DFT results

HSE06 predicts that monoclinic Cs3Li2P2Rb (space group Pm) has a lowest optical phonon at the zone centre (negative if imaginary) of 35.75 cm⁻¹.